Computed values

DFT-r2SCAN run on normal Si–Si bond carrying an added N atom close to the Si(001)/Si₄O₅N₂ interface, depth in Si = 1.0 Å, relative to interface 1 (remark: one site in one model; the same calculation in HSE06 missed its lab check) finished: thermodynamic charge-state transition energy (0/-1) from the top of the silicon valence band = 0.16 eV
r2SCAN+rVV10 run on Ba-doped polar orthorhombic Hf₀.₅Zr₀.₅O₂ (Pca2₁) with Ba on 6.25% of cation sites and charge-compensating vacancies on 3.12% of O sites, Hf₁₅Zr₁₅Ba₂O₆₂ SQS (one configuration), (001) film strained biaxially by +2%, collective polarization reversal, anions crossing the cation planes, Pbcm-mediated (remark: this method missed its lab check; real films switch at far lower fields) finished: intrinsic coercive field from the maximum slope of the switching path, forward = 16.1 MV/cm, backward intrinsic coercive field (maximum-slope estimate from the switching path) = 16.2 MV/cm